Calculated properties

diamond cubic Si (Fd-3m), Zn on Si's site next to interstitial C, charge -1, spin 1/2, about C2v symmetry, nucleus: Si with 4 Si at 2.36 to 2.37 Å, 4.99 Å from the atom with the most spin, mean of 4 alike
functional: DD-PBE0 on HSE06 geometries
remark: a lower, rearranged state exists
N↑ − N↓ in the atom's Voronoi cell: 0.002 electrons